Computed values

When HfTi2N (hafnium titanium nitride) (space group #65) is calculated with PBEsol, the bulk modulus is 157 GPa.

We ran PBEsol on Mg2Rh3In intermetallic (space group #65) (-0.75% axial strain in the [100] direction) and found that its lowest optical-branch frequency at the BZ center (negative for an imaginary mode) is 82.10 1/cm.

When CdHgZn2Se4 (space group Cm) (-1% uniaxial strain along [100]) is calculated with PBEsol, the lowest optical-branch frequency at the BZ center (negative for an imaginary mode) is 23.80 1/cm.

We ran PET-OMAD-S (machine-learned potential) on Zr6Al3CN2 (space group C2/m) and found that its lowest optical-branch frequency at the BZ center (negative for an imaginary mode) is 117.3 1/cm.